First-principles data

PET-OMAD-S (machine-learned potential) run on Ru₂PtNi in P2/m, monoclinic finished: cell volume per atom = 13.1 Å³ per atom